Calculated properties

compound, symmetry, system, method, remark, result
gaseous Ge(OMe)4, -, name: tetramethoxygermane, binary-encounter-Bethe (BEB) theory on Hartree-Fock orbitals with an ωB97M-V threshold, this method missed its lab check, maximum total electron-impact ionization cross section 19.7 Å²
dipalladium silicide (Pd2Si), "P-62m, #189", "bismuth diffusion via vacancies, replacing palladium, with a palladium-site vacancy as its partner", PBEsol on r2SCAN geometries, the same calculation in r2SCAN missed its lab check, activation energy for diffusion with a frozen-in vacancy concentration 0.89 eV
4H-SiC, P63mc, "S on C's site next to S on C's site, 4H polytype, charge +1, spin 1/2, on the hexagonal site of C and the quasi-cubic site of C, about Cs symmetry, nucleus: C with 4 Si at 1.88 to 1.89 Å, 3.56 Å from the atom with the most spin, mean of 2 alike", r2SCAN on HSE06 geometries, in a test radical the isotropic part was over 25% off the all-electron value, isotropic ¹³C hyperfine coupling constant 25.5 MHz; b(¹³C) (where A∥ = a + 2b) 0.24 MHz
elemental ruthenium (Ru), "P63/mmc, #194", substitutional Pt solute on the Ru site at a coherent (10-11) twin boundary, PBEsol on r2SCAN geometries, not checked against measurements; the reference site may not be converged, segregation energy at the smaller site in the fault plane (negative = bound) -0.017 eV; segregation energy at the lowest-energy site near the fault (negative = bound) -0.047 eV
Ti_4/ML-MoSe2 (ML = monolayer), -, no reaction with the surface, r2SCAN+rVV10, this method missed its lab check; rests on an intact structure that is metastable against reacting with the surface, E_upright/heaped − E_flat -0.24 eV
diffusion of the pair of substitutional Sb and a vacancy on Si sites along the Σ11 (113)[1-10] symmetric tilt grain boundary in fluorite NiSi2, -, -, PBEsol, not checked against measurements; may depend on the cell's width, point-defect segregation energy from bulk NiSi2 (negative if exothermic) -1.61 eV
amorphous gallium zinc oxide with an atomic Ga:Zn ratio of 1:2, -, "O atom (bonded to 2 Ga and 1 Zn; 3.51 Å from the defect) at an O vacancy (charge 0; the missing O was bonded to 1 Ga and 3 Zn; nearest metals Zn at 1.5 Å, Ga at 1.7 Å, Zn at 2.2 Å, Zn at 2.2 Å and Zn at 3.3 Å)", r2SCAN, not checked against measurements; a learned potential made the glass; with the core hole its sign may differ, initial-state O 1s core-level shift (CLS) from the mean O binding energy in the defect-free film 0.00 eV; change in the atom's initial-state O 1s binding energy on introducing the defect -0.25 eV
a-InGaZnO (In:Ga:Zn = 10:1:1), -, "O atom (bonded to 3 In and 1 Zn; 3.14 Å from the defect) at an O vacancy holding one H (charge -1; as H on metal; the missing O was bonded to 4 In; nearest metals In at 2.0 Å, In at 2.0 Å, In at 2.5 Å, In at 2.5 Å and Zn at 3.4 Å)", r2SCAN, "such values missed their lab check; a learned potential made the glass; it may ionize in a larger cell; metals trap two of the electrons, and in HSE06 such forms are almost never as stable as charge +1", nuclear quadrupole coupling constant C_Q of ¹⁷O 2.11 MHz; electric field gradient asymmetry parameter 0.29
bare C54-TiSi2(001), -, "intact adsorbed SiH(NMe2)3, coverage 0.64 per nm²", r2SCAN on r2SCAN+rVV10 geometries, "the thin slab distorts; the surface is metastable, as it has a lower form", Φ (with adsorbate) 3.09 eV
gas-phase abstraction Ti(CH3)2Cp2 + Cl → Ti(CH2)(CH3)Cp2 + HCl, -, -, transition-state theory with Eckart tunneling on r2SCAN-D4//ωB97X-D3(BJ), "not checked against measurements; in ωB97M-V at 300 °C it's limited by collisions, so only an upper bound; overstated, as the saddle lies below the reactants", log10 of the high-pressure-limit rate constant (cm³ molecule⁻¹ s⁻¹) at 100 °C -9.4; log10 of the high-pressure-limit rate constant (cm³ molecule⁻¹ s⁻¹) at 200 °C -9.3; log10 of the high-pressure-limit rate constant (cm³ molecule⁻¹ s⁻¹) at 300 °C -9.3; log10 of the high-pressure-limit rate constant (cm³ molecule⁻¹ s⁻¹) at 400 °C -9.3
a-InGaZnO (In:Ga:Zn = 1:1:4), -, "Zn atom (bonded to 4 O; to 5 O without the defect; 2.33 Å from the defect) at interstitial H (charge +1; as a hydroxyl; nearest metals Zn at 2.3 Å, Ga at 2.4 Å, Zn at 2.5 Å, Ga at 2.6 Å and Zn at 3.1 Å)", HSE06 on r2SCAN geometries, "such values missed their lab check; a learned potential made the glass; includes a lasting rearrangement of the glass; the sign means little, as η is near 1", C_Q(⁶⁷Zn) -10.0 MHz
"Y/V co-substituted Pca2₁ ZrO2 (Y on 3.12% of cation sites, V on 3.12% of cation sites)", -, "0 GPa, one Zr30YVO64 quasirandom supercell, spatially uniform +P to −P switching, tetragonal pathway", PBEsol, the same calculation in r2SCAN+rVV10 missed its lab check; real films switch at far lower fields, "homogeneous-switching coercive field from the path's steepest slope, forward 8.4 MV/cm; intrinsic coercive field for backward switching, from the steepest slope of the energy path 8.2 MV/cm"
"In (isolated adatom) on TaN (cubic phase, bare (100) surface, distorted)", -, -, transition-state theory on rev-vdW-DF2, "the same calculation in r2SCAN+rVV10 missed its lab check on barriers; a soft, vacancy-free slab, unlike the real crystal", "rate constant k_hop(25 °C) per path, second easiest direction 1.2e+06 s⁻¹; rate constant k_hop(100 °C) per path, second easiest direction 2e+07 s⁻¹; rate constant k_hop(250 °C) per path, second easiest direction 4.8e+08 s⁻¹; rate constant k_hop(400 °C) per path, second easiest direction 2.8e+09 s⁻¹"
zinc blende Al0.75Sc0.25N co-doped with 8.33% Mg and 8.33% Ti on the cation sites, -, "stress-free, Al28Sc12Ti4Mg4N48 SQS supercell, one configuration", r2SCAN+rVV10, -, crystal volume per cation-sublattice site 23.33 Å^3
*HfH(NH2) → *Hf(NH2) + *H on the Hf/N-terminated HfN(100) facet, -, -, harmonic transition-state theory on RPBE//rev-vdW-DF2, -, "log10 of the forward rate constant in s⁻¹ at 200 °C 0.1; log10 of the forward rate constant in s⁻¹ at 300 °C 2.4; log10 of the forward rate constant in s⁻¹ at 400 °C 4.0; log10 of the reverse rate constant in s⁻¹ at 300 °C, per site at unit coverages 9.5"
substitutional Zn on an Hf site near the amorphous HfO2/amorphous In3GaZn2O8 interface, -, "2.5 Å from interface 2 in a-HfO2, coordinated by 7 O", HSE06, one site in one model, "net spin magnetic moment in charge state 0 0.00 μB; nearest-neighbor distance of the Zn atom, to O, charge state 0 1.952 Å; q_IAO(Zn), charge state 0 1.52 e"
bare β-Ga2O3(010), -, "ordered monolayer of C6H6O (R-OH → RO* + H*, R = phenyl, H* on a surface anion), 2.91 molecules per nm², 2 per cell", optB88-vdW on rev-vdW-DF2 geometries, this kind of calculation missed its lab check; such changes were mostly too negative, coating-induced work function change Δφ from the vacuum level shift under flat-band conditions -1.01 eV
unmodified titanium (0001), -, "ordered monolayer of the amine C12H27N (R-NH2 → RNH2*, R = dodecyl), 3.85 × 10¹⁴ molecules/cm², 2 per cell", r2SCAN+rVV10 on rev-vdW-DF2 geometries, not checked against measurements; r2SCAN+rVV10's magnetism here may be an artefact, work function of the unfunctionalized surface 4.62 eV
carbon (C), "Fd-3m, #227", "indium substitutional, charge 0, spin 1/2, about C3v symmetry, nucleus: C with 3 C at 1.49 to 1.51 Å and 1 In at 1.89 Å, 3.11 Å from the atom with the most spin, mean of 3 alike", PBEsol on HSE06 geometries, -, isotropic ¹³C hyperfine coupling constant 0.74 MHz; b(¹³C) (where A∥ = a + 2b) 5.13 MHz; atomic spin population (Voronoi partitioning) 0.039 electrons
"GaAs(100)-(2×2), ending in As dimers with one H each", -, "Si atom (in C5H16NSi, which has no bond to the surface; bonded to 3 C and N) of reacted SiMe3(NMe2) (turned into C5H16NSi (with H from the slab, with no bond to the surface)), coverage = 0.78/nm2", r2SCAN on r2SCAN+rVV10 geometries, other products may be lower, "ground-state q_Bader(Si) 2.83 e; final-state partial charge on Si from Bader analysis, including the charge of the core hole 1.99 e; Bader electrons gained by the adsorbate upon core-hole creation (overestimates the charge transfer) 0.15"
Zn2SnO4 (P4122) with a 3.12% Ti fraction on the Zn sublattice (7.7×10²⁰ cm⁻³), -, "uncharged dopants in a regular array, each next to 6 oxygen atoms, r2SCAN lattice as before doping, SOC ignored", LAK on r2SCAN geometries, not checked against measurements, "centroid of the lowest minority-spin Ti d-derived conduction-band level above the VBM 4.66 eV; bottom of the lowest-lying minority-spin titanium d band in the conduction band above the valence-band edge 4.43 eV; upper edge of the lowest minority-spin Ti d band in the conduction band, above the VBM 5.00 eV; lowest minority-spin CB Ti d level occupation 0.0 %; share on Ti of the lowest minority-spin Ti d level in the conduction band 64 %"
L10 TiAl(101) / 7.2 Cl atoms per nm² / L10 TiAl(101) junction, -, "lower layer first, close-packed directions parallel, aligned electrodes", LDA + Landauer transport, the same calculation in r2SCAN missed its lab check on sharp joins of pure metals; an idealized interface; its magnetic state is unsure; a lower structure may exist, RA product 2.40 fΩ m²; mean electron reflectance 67.7 %; Landauer conductance per unit area 0.2817 ×10¹⁵ S/m²
"hydroxylated monoclinic ZrO2(-111), with 4.5 bridging OH per nm²", -, "surface Zr atom (bonded to 6 O, and to F of the adsorbate; 1.6 Å below the adsorbate-free surface's top heavy atom; one of 2 alike) beside intact adsorbed HfF4, coverage 0.75 per nm²", r2SCAN+rVV10, a bond of the surface opens, shortest Zr–O bond length 2.03 Å; max. Zr-O bond distance 2.28 Å; Zr–F bond length to the adsorbate 2.27 Å
hexagonal lanthanum sesquioxide, "P-3m1, #164", "hafnium–yttrium complex (Hf_La–Y_La), charge 0, spin 1/2, about C1 symmetry, nucleus: La with 7 O at 2.34 to 2.75 Å, 3.85 Å from the atom with the most spin", PBEsol on HSE06 geometries, the isotropic part lacks core polarization, isotropic hyperfine constant a_iso of ¹³⁹La 21.0 MHz; lanthanum-139 axial hyperfine parameter b (with A∥ = a + 2b) -0.37 MHz
columbium carbide (NbC), "Fm-3m, #225", "magnesium diffusion via vacancies, replacing niobium, with a niobium-site vacancy as its partner", r2SCAN, -, QTAIM (Bader) net atomic charge of Mg at the saddle point 1.68 e; magnetic moment of Mg at the transition state 0 μB; transition-state relaxation volume 3.8 Å^3; shortest Mg-C interatomic distance at the saddle point 2.14 Å; shortest Mg-Nb interatomic distance at the saddle point 2.58 Å
α-cristobalite SiO2(101) with 4.9 single silanols per nm², -, "band of the symmetric C-H stretch of CH3 bonded to Si (3 modes per cell) at the reacting site before the step O-SiMe3* + SiCl4 → O-SiCl3* + SiMe3Cl (earlier: SiMe3(NMe2) binds at O-H and loses NMe2 as HNMe2), 1.6 nm² cell", PBEsol, -, average length of the bonds undergoing the stretching vibration 1.104 Å
an extra He atom in amorphous Ti42Si8N50, -, "in one cell, at the highest saddle of the easiest endless path, with nearby atoms Ti 1.80, N 1.97, Ti 2.07, Ti 2.11 Å away, without zero-point energy", r2SCAN, "not checked against measurements; a cell of the glass isn't fully settled; the settled glass's own saddles weren't calculated, which makes the barrier unsure; for H in metallic glasses such barriers are mostly above the measured ones; a learned potential made the glass", "E_a,perm per atom (He gas reference) 2.85 eV; activation energy for diffusion Q_d 2.37 eV"
a-InGaZnO (In:Ga:Zn = 1:4:1), -, "O atom (neighbours Ga at 1.86 Å (which has 4 O), Ga at 1.89 Å (3 O), Zn at 1.98 Å (4 O); 3.09 Å from the defect) at an O vacancy holding one H (charge 0; as H on metal; the missing O was bonded to 3 Ga; nearest metals Ga at 1.8 Å, Ga at 2.1 Å, Ga at 2.3 Å, Zn at 2.8 Å and Ga at 3.1 Å)", HSE06 on r2SCAN geometries, not checked against measurements; a learned potential made the glass; this form is never the stable one in HSE06, isotropic ¹⁷O hyperfine constant a_iso -99.0 MHz; ¹⁷O hyperfine principal value (smallest in magnitude) -89.0 MHz; ¹⁷O hyperfine coupling A_yy (intermediate-magnitude principal value) -90.0 MHz; principal ¹⁷O HFCC (largest in magnitude) -117 MHz
alpha-germanium, -, "sulfur–vacancy complex (S_Ge–V_Ge), at the measured lattice, charge +1, spin 1/2, about Cs symmetry, nucleus: Ge with 4 Ge at 2.45 to 2.46 Å, 4.16 Å from the atom with the most spin", HSE06, "probably depends on the cell's size; sensitive to the k-mesh; rough, as it's sensitive to the k-mesh; the isotropic part lacks core polarization", isotropic component of the germanium-73 hyperfine tensor -6.05 MHz; b(⁷³Ge) (hyperfine tensor with A∥ = a + 2b) -2.17 MHz
t-phase HfO2 (space group P42/nmc) with 3.12 cation% Sr and 6.25 cation% Nb, -, "stress-free, Hf29Nb2SrO64 SQS supercell, one configuration", HSE06 on r2SCAN+rVV10 geometries, "not checked against measurements; the tetragonal cell is distorted, and is tetragonal only on average", "E_HOMO − E_HOMO(polar Pca2_1 phase), anion-aligned -0.09 eV; CBO with respect to the polar Pca21 phase, aligned at the anions 0.20 eV"
unmodified aluminum (111), -, "ordered monolayer of the alcohol C8H18O (R-OH → RO* + ½ H2, R = octyl), 4.15 × 10¹⁴ molecules/cm², 2 per cell", rev-vdW-DF2, not checked against measurements; a thicker slab binds a little more weakly, grafting energy per molecule from the vapour onto the ungrafted surface (favourable when negative) -1.72 eV; reaction energy per unit area relative to the uncoated surface and gas-phase molecules (negative = favorable) -7.1 eV/nm²
vacancy on the Ga site near the interface of SiO2 and GaN (1-100), -, "in the GaN, 0.6 Å away from interface 2, site bonded to 3 nitrogen and 1 oxygen atoms", r2SCAN, one site in one model; one charge is only metastable; includes a wider rearrangement of the stack; not converged with the cell's size; the same calculation in HSE06 missed its lab check, (0/-1) charge transition level above the VBM of GaN 2.76 eV; (0/-3) charge transition level above the VBM of GaN 2.37 eV